Calculated properties

| Crystal | Symmetry | Theory | Crystallographic density D_x [g/cc] | Decomposition energy (negative if stable) [meV atom⁻¹] | Cohesive energy [eV atom⁻¹] | D(E_F) [per eV per atom] |
|---|---|---|---|---|---|---|
| Sc4TaC4I | P63/mmc | r2SCAN | 6.09 | 72 | 6.34 | 0.15 |
| Zr2Ti2N3 | C2/m | r2SCAN | 6.17 | -19 | 6.78 | 0.47 |